{"formula": "InGaTe2", "sg": "R-3m", "case": "(11-20) surface, 6.4 Å film", "xc": "r²SCAN", "density of states within about 0.2 eV of the Fermi energy [states/eV per atom]": 0.270}